Simulation summary

PET-MAD-S 1.6 (machine-learned potential) gives Sc2InN3 (space group P-3m1) (-2.4% biaxial strain in the (0001) plane) (remark: without LO-TO splitting) a highest zone-center phonon frequency of 683 cm⁻¹.